formula; symmetry; functional; direct absorption onset at α = 1 μm⁻¹ [eV]; calculated absorption onset relative to the band gap [eV]; direct absorption onset at α = 10 μm⁻¹ [eV]; α_dir(589 nm) [per μm]; η_max of an ideal 0.5 μm thick solar cell (direct transitions only) [%]
Ba5Re3O15Br; P63cm; r2SCAN shifted to the HSE06 gap; 4.09; 0.06; 4.69; 0.00; 0.0
Mn3ClF5; Cmmm; r2SCAN+U shifted to the HSE06 gap; 5.70; 1.29; 6.32; 0.00; 0.0